Relaxed structures from a DFT study of S on Si's site at the Lomer edge dislocation in Si (Fd-3m)

They can include metastable forms and reference structures, such as a clean host or a free molecule. Learned potentials proposed many of the starting structures, and made any amorphous part.

The defect in the dipole's cell (SSi559, charge +2, net moment 0.2 μB), relaxed in r2SCAN:
560
Lattice="19.118 -19.3038 -1.9265 19.1181 19.3038 1.9234 0 0 15.3992" pbc="T T T"
Si 19.198 -17.248 -0.001
Si 21.213 -15.865 -0.002
Si 17.382 -15.842 -0.003
Si 15.9 -11.674 -0.001
Si 19.631 -11.736 -0.002
Si 23.47 -11.73 -0.002
Si 12.125 -11.559 -0.001
Si 25.45 -10.367 -0.001
Si 10.192 -10.29 0.001
Si 14.048 -10.293 -0.002
Si 17.789 -10.311 -0.002
Si 21.554 -10.341 -0.002
Si 8.278 -6.469 0.001
Si 12.119 -6.47 0
Si 15.831 -6.306 -0.001
Si 19.541 -6.178 -0.001
Si 23.408 -6.157 -0.001
Si 31.292 -6.051 -0.001
Si 27.368 -6.042 -0.001
Si 10.198 -5.234 -0.001
Si 6.493 -5.017 0
Si 13.902 -5.02 -0.001
Si 17.583 -4.809 -0.001
Si 21.41 -4.789 -0.001
Si 25.309 -4.741 -0.001
Si 33.345 -4.741 0
Si 29.34 -4.593 -0.001
Si 9.007 -1.241 -0.001
Si 11.387 -1.243 0
Si 5.417 -0.761 0.001
Si 14.968 -0.762 -0.001
Si 27.118 -0.841 -0.001
Si 1.545 -0.705 0.002
Si 18.82 -0.703 0
Si 35.906 -0.665 -0.001
Si 22.677 -0.569 0
Si 31.957 -0.554 -0.001
Si 18.847 -18.59 1.924
Si 17.58 -14.486 1.923
Si 21.396 -14.494 1.923
Si 19.531 -13.105 1.922
Si 23.396 -13.132 1.923
Si 15.827 -12.986 1.925
Si 10.196 -9.011 1.927
Si 14.053 -9.008 1.924
Si 17.791 -8.974 1.923
Si 21.556 -8.948 1.922
Si 25.453 -8.932 1.923
Si 29.317 -8.93 1.925
Si 8.263 -7.743 1.925
Si 12.127 -7.745 1.925
Si 15.897 -7.62 1.923
Si 23.476 -7.563 1.922
Si 19.636 -7.549 1.922
Si 27.383 -7.487 1.925
Si 10.2 -3.99 1.925
Si 6.591 -3.717 1.926
Si 13.81 -3.72 1.924
Si 17.394 -3.453 1.923
Si 21.248 -3.383 1.896
Si 25.208 -3.339 1.92
Si 33.477 -3.346 1.926
Si 8.511 -2.473 1.924
Si 11.888 -2.474 1.925
Si 4.992 -2.092 1.926
Si 15.404 -2.093 1.924
Si 19.2 -2.038 1.922
Si 23.116 -1.959 1.912
Si 35.574 -2.018 1.925
Si 31.584 -1.904 1.931
Si 7.939 1.899 1.925
Si 12.439 1.898 1.925
Si 3.94 2.024 1.925
Si 16.426 2.029 1.927
Si 20.257 2.072 1.938
Si 34.515 2.098 1.922
Si 27.606 2.426 1.916
Si 31 2.486 1.929
Si 10.189 3.115 1.925
Si 6.043 3.346 1.924
Si 14.327 3.35 1.926
Si 18.254 3.455 1.928
Si 22.011 3.541 1.94
Si 25.704 3.71 1.894
Si 32.921 3.731 1.926
Si 29.282 3.971 1.917
Si 8.257 7.485 1.925
Si 12.129 7.484 1.926
Si 16.032 7.575 1.927
Si 19.864 7.586 1.931
Si 23.607 7.636 1.927
Si 27.377 7.752 1.927
Si 10.194 8.927 1.925
Si 14.055 8.935 1.926
Si 17.943 8.972 1.928
Si 21.717 8.996 1.926
Si 25.454 9.017 1.925
Si 23.685 13 1.926
Si 16.117 13.139 1.926
Si 19.98 13.115 1.927
Si 18.115 14.503 1.926
Si 21.929 14.496 1.926
Si 29.388 -3.185 1.966
Si 27.188 -2.007 1.989
Si 23.977 2.222 1.969
Si 19.201 -17.248 3.849
Si 21.215 -15.864 3.848
Si 17.387 -15.84 3.848
Si 15.9 -11.674 3.85
Si 19.631 -11.736 3.847
Si 23.47 -11.729 3.848
Si 12.123 -11.562 3.846
Si 25.45 -10.366 3.848
Si 14.046 -10.295 3.847
Si 17.789 -10.31 3.848
Si 21.554 -10.339 3.847
Si 15.831 -6.307 3.848
Si 19.548 -6.166 3.836
Si 23.404 -6.158 3.845
Si 10.198 -5.235 3.849
Si 13.902 -5.022 3.849
Si 17.583 -4.809 3.847
Si 21.418 -4.77 3.832
Si 25.299 -4.739 3.849
Si 9.007 -1.24 3.849
Si 11.388 -1.242 3.85
Si 14.972 -0.762 3.849
Si 35.907 -0.664 3.849
Si 26.693 -0.562 3.83
Si 7.548 0.549 3.85
Si 12.84 0.55 3.85
Si 3.605 0.672 3.85
Si 16.776 0.676 3.85
Si 24.525 0.755 3.807
Si 34.095 0.768 3.849
Si 30.51 1.244 3.849
Si 6.169 4.744 3.849
Si 25.592 5.007 3.84
Si 29.301 5.225 3.841
Si 23.675 6.315 3.846
Si 27.38 6.461 3.84
Si 31.222 6.465 3.843
Si 20.312 17.257 3.85
Si 8.279 -6.47 3.851
Si 12.119 -6.472 3.851
Si 31.301 -6.066 3.865
Si 27.362 -6.043 3.852
Si 6.494 -5.017 3.851
Si 33.344 -4.741 3.853
Si 29.352 -4.622 3.878
Si 5.417 -0.76 3.851
Si 1.546 -0.704 3.852
Si 18.84 -0.703 3.85
Si 22.71 -0.659 3.856
Si 31.967 -0.547 3.852
Si 20.644 0.722 3.852
Si 28.129 1.238 3.858
Si 10.191 4.575 3.85
Si 14.21 4.745 3.852
Si 18.095 4.819 3.856
Si 21.894 4.859 3.88
Si 33.019 5.029 3.851
Si 8.23 6.038 3.85
Si 12.15 6.039 3.851
Si 16.098 6.176 3.853
Si 19.946 6.225 3.86
Si 21.723 10.329 3.853
Si 25.458 10.299 3.851
Si 14.063 10.366 3.852
Si 17.953 10.357 3.854
Si 16.037 11.74 3.853
Si 19.878 11.749 3.852
Si 23.612 11.689 3.85
Si 12.139 11.811 3.853
Si 18.3 15.872 3.852
Si 22.127 15.851 3.851
Si 18.847 -18.59 5.774
Si 17.583 -14.484 5.773
Si 21.397 -14.494 5.773
Si 19.533 -13.102 5.773
Si 23.396 -13.132 5.773
Si 15.829 -12.986 5.775
Si 10.192 -9.021 5.775
Si 14.051 -9.012 5.774
Si 17.794 -8.968 5.768
Si 21.554 -8.947 5.771
Si 25.45 -8.932 5.774
Si 29.315 -8.93 5.775
Si 12.123 -7.751 5.773
Si 8.263 -7.745 5.775
Si 15.895 -7.621 5.773
Si 23.472 -7.562 5.772
Si 19.64 -7.54 5.765
Si 27.378 -7.487 5.776
Si 10.198 -3.99 5.774
Si 6.59 -3.717 5.775
Si 13.807 -3.72 5.774
Si 17.388 -3.454 5.773
Si 21.218 -3.424 5.772
Si 25.168 -3.343 5.773
Si 33.467 -3.341 5.775
Si 29.325 -3.12 5.773
Si 8.511 -2.472 5.774
Si 11.886 -2.475 5.774
Si 4.991 -2.091 5.775
Si 15.401 -2.094 5.774
Si 19.197 -2.046 5.774
Si 23.064 -2.016 5.777
Si 35.569 -2.016 5.774
Si 27.061 -1.9 5.772
Si 31.571 -1.896 5.775
Si 7.941 1.899 5.775
Si 12.445 1.898 5.775
Si 3.942 2.024 5.775
Si 16.443 2.026 5.776
Si 20.299 2.062 5.778
Si 24.101 2.109 5.753
Si 34.522 2.1 5.774
Si 27.622 2.475 5.776
Si 31.002 2.479 5.775
Si 10.192 3.114 5.775
Si 6.045 3.346 5.774
Si 14.338 3.347 5.775
Si 18.282 3.443 5.775
Si 22.108 3.467 5.774
Si 25.703 3.722 5.773
Si 32.923 3.726 5.774
Si 29.309 3.991 5.773
Si 8.257 7.485 5.775
Si 12.129 7.484 5.776
Si 16.034 7.575 5.778
Si 19.868 7.581 5.785
Si 23.612 7.626 5.774
Si 27.372 7.738 5.769
Si 10.194 8.926 5.776
Si 14.056 8.935 5.777
Si 17.946 8.969 5.78
Si 21.722 8.989 5.775
Si 25.455 9.013 5.774
Si 29.305 9.005 5.769
Si 23.686 13 5.776
Si 16.116 13.141 5.777
Si 19.981 13.115 5.777
Si 18.115 14.503 5.777
Si 21.93 14.495 5.776
Si 19.201 -17.248 7.699
Si 21.215 -15.864 7.697
Si 17.387 -15.84 7.698
Si 15.904 -11.669 7.698
Si 19.631 -11.734 7.698
Si 23.468 -11.729 7.698
Si 12.124 -11.562 7.704
Si 25.448 -10.367 7.698
Si 14.047 -10.294 7.701
Si 17.794 -10.302 7.698
Si 21.553 -10.338 7.698
Si 8.278 -6.47 7.699
Si 12.117 -6.473 7.697
Si 15.828 -6.308 7.698
Si 19.535 -6.183 7.698
Si 23.399 -6.162 7.698
Si 27.355 -6.036 7.698
Si 31.281 -6.04 7.698
Si 10.197 -5.235 7.698
Si 6.493 -5.017 7.699
Si 13.9 -5.022 7.697
Si 17.58 -4.81 7.698
Si 21.4 -4.796 7.699
Si 25.293 -4.74 7.698
Si 33.338 -4.738 7.699
Si 29.318 -4.576 7.698
Si 9.007 -1.24 7.699
Si 11.388 -1.242 7.699
Si 5.417 -0.761 7.701
Si 14.974 -0.762 7.699
Si 1.546 -0.704 7.701
Si 18.844 -0.704 7.699
Si 22.72 -0.66 7.699
Si 35.906 -0.664 7.699
Si 26.668 -0.548 7.699
Si 31.963 -0.545 7.699
Si 7.548 0.549 7.699
Si 12.841 0.549 7.699
Si 3.605 0.672 7.699
Si 16.78 0.673 7.699
Si 20.654 0.715 7.699
Si 24.53 0.766 7.699
Si 34.095 0.768 7.698
Si 28.123 1.242 7.699
Si 30.505 1.245 7.7
Si 10.192 4.574 7.7
Si 6.17 4.744 7.699
Si 14.215 4.743 7.7
Si 18.107 4.812 7.699
Si 21.925 4.823 7.7
Si 25.604 5.024 7.7
Si 33.02 5.027 7.699
Si 29.311 5.236 7.699
Si 8.231 6.038 7.7
Si 12.153 6.037 7.7
Si 16.107 6.169 7.699
Si 19.97 6.202 7.7
Si 23.678 6.314 7.7
Si 27.389 6.47 7.699
Si 31.23 6.472 7.698
Si 21.727 10.325 7.7
Si 25.459 10.296 7.7
Si 14.066 10.361 7.706
Si 17.952 10.36 7.701
Si 16.036 11.741 7.702
Si 19.88 11.747 7.701
Si 23.614 11.686 7.7
Si 12.143 11.803 7.711
Si 18.296 15.874 7.701
Si 22.125 15.851 7.701
Si 20.31 17.258 7.699
Si 18.847 -18.59 9.623
Si 17.581 -14.484 9.624
Si 21.396 -14.494 9.623
Si 19.531 -13.103 9.623
Si 23.395 -13.132 9.623
Si 15.829 -12.984 9.621
Si 10.197 -9.011 9.624
Si 14.054 -9.008 9.625
Si 17.795 -8.968 9.628
Si 21.555 -8.947 9.625
Si 25.45 -8.932 9.623
Si 29.315 -8.93 9.621
Si 8.263 -7.743 9.624
Si 12.128 -7.745 9.623
Si 15.898 -7.618 9.624
Si 23.473 -7.561 9.625
Si 19.64 -7.541 9.631
Si 27.378 -7.487 9.621
Si 10.198 -3.99 9.624
Si 6.59 -3.717 9.625
Si 13.807 -3.721 9.622
Si 17.388 -3.455 9.623
Si 21.218 -3.424 9.625
Si 25.168 -3.343 9.624
Si 33.467 -3.342 9.623
Si 29.325 -3.121 9.624
Si 8.511 -2.473 9.623
Si 11.886 -2.475 9.624
Si 4.991 -2.091 9.625
Si 15.401 -2.094 9.623
Si 19.197 -2.046 9.624
Si 23.064 -2.016 9.621
Si 35.569 -2.017 9.623
Si 27.061 -1.9 9.625
Si 31.571 -1.896 9.622
Si 7.941 1.899 9.624
Si 12.445 1.898 9.624
Si 3.942 2.024 9.625
Si 16.443 2.026 9.623
Si 20.299 2.062 9.62
Si 24.101 2.109 9.645
Si 34.522 2.1 9.622
Si 27.622 2.475 9.622
Si 31.002 2.479 9.625
Si 10.192 3.114 9.624
Si 6.045 3.346 9.624
Si 14.338 3.347 9.624
Si 18.282 3.443 9.623
Si 22.108 3.467 9.625
Si 25.703 3.722 9.626
Si 32.923 3.726 9.623
Si 29.309 3.99 9.625
Si 8.256 7.484 9.624
Si 12.129 7.482 9.624
Si 16.038 7.569 9.623
Si 19.869 7.581 9.615
Si 23.613 7.626 9.625
Si 27.373 7.738 9.63
Si 10.193 8.924 9.624
Si 14.062 8.925 9.624
Si 17.947 8.968 9.621
Si 21.723 8.989 9.625
Si 25.455 9.013 9.625
Si 29.306 9.006 9.627
Si 23.685 13 9.624
Si 16.112 13.142 9.625
Si 19.979 13.116 9.625
Si 18.112 14.503 9.625
Si 21.929 14.496 9.625
Si 19.198 -17.248 11.549
Si 21.213 -15.865 11.547
Si 17.382 -15.842 11.548
Si 15.9 -11.674 11.549
Si 19.631 -11.736 11.548
Si 23.469 -11.729 11.548
Si 25.449 -10.366 11.548
Si 10.192 -10.29 11.549
Si 14.048 -10.293 11.549
Si 17.789 -10.31 11.549
Si 21.554 -10.339 11.548
Si 8.278 -6.469 11.55
Si 12.12 -6.47 11.549
Si 15.832 -6.306 11.549
Si 31.302 -6.066 11.532
Si 27.363 -6.043 11.545
Si 10.198 -5.234 11.549
Si 6.494 -5.017 11.549
Si 13.903 -5.02 11.548
Si 17.583 -4.808 11.55
Si 25.299 -4.739 11.548
Si 33.345 -4.743 11.545
Si 29.352 -4.623 11.519
Si 9.007 -1.24 11.548
Si 11.388 -1.242 11.549
Si 14.972 -0.762 11.548
Si 18.84 -0.703 11.548
Si 22.71 -0.659 11.542
Si 35.907 -0.665 11.548
Si 31.967 -0.547 11.546
Si 7.548 0.549 11.549
Si 12.84 0.55 11.549
Si 3.605 0.672 11.549
Si 16.776 0.675 11.548
Si 20.644 0.722 11.546
Si 34.096 0.768 11.546
Si 28.129 1.238 11.54
Si 30.51 1.244 11.55
Si 10.19 4.574 11.549
Si 6.169 4.744 11.549
Si 14.21 4.744 11.548
Si 18.096 4.818 11.544
Si 21.894 4.859 11.52
Si 33.021 5.03 11.546
Si 8.23 6.038 11.549
Si 12.15 6.037 11.549
Si 16.1 6.173 11.549
Si 19.946 6.224 11.54
Si 21.724 10.329 11.548
Si 25.458 10.299 11.548
Si 14.066 10.361 11.543
Si 17.954 10.357 11.546
Si 16.037 11.739 11.547
Si 19.878 11.749 11.549
Si 23.613 11.689 11.548
Si 12.144 11.803 11.538
Si 20.31 17.258 11.549
Si 12.125 -11.559 11.552
Si 19.549 -6.166 11.561
Si 23.404 -6.158 11.552
Si 21.418 -4.77 11.565
Si 5.417 -0.761 11.55
Si 1.546 -0.705 11.551
Si 26.693 -0.562 11.568
Si 24.525 0.755 11.592
Si 25.593 5.007 11.559
Si 29.301 5.225 11.558
Si 23.675 6.315 11.554
Si 27.38 6.461 11.558
Si 31.223 6.466 11.553
Si 18.296 15.873 11.55
Si 22.125 15.851 11.55
Si 29.388 -3.185 13.431
Si 27.188 -2.007 13.409
Si 23.977 2.222 13.429
Si 18.846 -18.591 13.473
Si 17.58 -14.486 13.473
Si 21.396 -14.495 13.472
Si 19.531 -13.105 13.472
Si 23.395 -13.132 13.472
Si 15.827 -12.987 13.473
Si 10.196 -9.01 13.475
Si 14.053 -9.008 13.474
Si 17.791 -8.973 13.473
Si 21.556 -8.948 13.474
Si 25.453 -8.932 13.473
Si 29.317 -8.93 13.472
Si 8.262 -7.742 13.474
Si 12.127 -7.745 13.473
Si 15.897 -7.619 13.473
Si 23.476 -7.563 13.474
Si 19.636 -7.549 13.475
Si 27.383 -7.487 13.472
Si 10.2 -3.99 13.474
Si 6.591 -3.717 13.475
Si 13.81 -3.719 13.473
Si 17.394 -3.453 13.474
Si 21.248 -3.383 13.501
Si 25.208 -3.339 13.477
Si 33.477 -3.347 13.472
Si 8.511 -2.473 13.473
Si 11.888 -2.474 13.474
Si 4.992 -2.091 13.475
Si 15.404 -2.092 13.474
Si 19.201 -2.038 13.476
Si 23.115 -1.959 13.486
Si 35.574 -2.018 13.472
Si 31.584 -1.905 13.466
Si 7.939 1.899 13.474
Si 12.438 1.898 13.474
Si 3.94 2.024 13.474
Si 16.426 2.028 13.471
Si 20.258 2.072 13.461
Si 34.515 2.098 13.474
Si 27.606 2.426 13.482
Si 31 2.487 13.47
Si 10.189 3.114 13.474
Si 6.043 3.346 13.474
Si 14.327 3.349 13.474
Si 18.254 3.454 13.472
Si 22.011 3.541 13.46
Si 25.704 3.71 13.505
Si 32.922 3.731 13.47
Si 29.282 3.971 13.482
Si 8.256 7.485 13.474
Si 12.128 7.484 13.473
Si 16.032 7.575 13.473
Si 19.864 7.586 13.468
Si 23.607 7.636 13.472
Si 27.377 7.752 13.472
Si 10.194 8.926 13.473
Si 14.055 8.935 13.473
Si 17.943 8.972 13.472
Si 21.717 8.996 13.474
Si 25.454 9.017 13.474
Si 23.685 13 13.474
Si 16.117 13.139 13.473
Si 19.98 13.115 13.475
Si 18.115 14.503 13.474
Si 21.929 14.496 13.474
Si 7.548 0.549 15.399
Si 12.836 0.551 15.399
Si 3.605 0.672 15.399
Si 16.765 0.682 15.399
Si 20.597 0.751 15.399
Si 34.09 0.762 15.397
S 24.232 1.059 15.399
Si 28.146 1.197 15.399
Si 30.528 1.259 15.399
Si 10.189 4.575 15.399
Si 6.169 4.744 15.399
Si 14.207 4.745 15.399
Si 18.091 4.821 15.399
Si 21.886 4.873 15.399
Si 25.601 5.047 15.399
Si 33.019 5.027 15.398
Si 29.304 5.229 15.399
Si 8.23 6.038 15.399
Si 12.149 6.039 15.399
Si 16.095 6.177 15.399
Si 19.938 6.233 15.399
Si 23.669 6.329 15.399
Si 27.394 6.482 15.399
Si 31.225 6.467 15.398
Si 21.723 10.33 15.4
Si 25.457 10.3 15.399
Si 14.063 10.366 15.399
Si 17.953 10.358 15.4
Si 16.036 11.74 15.399
Si 19.877 11.75 15.4
Si 23.612 11.689 15.399
Si 12.139 11.811 15.397
Si 18.3 15.872 15.4
Si 22.126 15.851 15.4
Si 20.312 17.257 15.399
